DFT results

HISS run on CHf2N3Ti2 in #156 finished: density of states within about 0.2 eV of the Fermi level = 0.216 states/eV per atom
DFT (LDA) run on CdNiSe4Sn in #82 (remark: not the ground state; doubtful: it includes the strain energy of another functional's geometry) finished: formation energy = -0.20 eV per atom
DFT-HSE06 run on Mn2FePb in P4/mmm (remark: doubtful) finished: shear modulus (Hill average) = 36.63 GPa, Young's modulus (Hill average) = 93.56 GPa, elastic constant C11 = 114.8 GPa, elastic constant C12 = 39.32 GPa, elastic constant C13 = 47.37 GPa, elastic constant C33 = 135.3 GPa
DFT-r2SCAN run on AlO6Sr2Ti in #225 finished: phonon-limited resistivity at 300 K = 30.5 μΩ cm
DFT-HSE06 run on K3VSe4 in I-43m finished: volume = 32.0 Å³ per atom
LDA (VWN) run on LaNi4Zn in Cmmm, on the lattice of LaPd4Zn finished: density of states within about 0.2 eV of the Fermi level = 0.859 states/eV per atom
TM run on Ge2Si3Sn in #119, at 2 GPa (remark: doubtful: the gap is so narrow that the bands may be crossed or inverted) finished: calculated smallest direct gap = 0.162 eV
OFR2 run on AlMoTi4 in #123, on the lattice of V4MoAl finished: density of states within about 0.2 eV of the Fermi level = 1.100 states/eV per atom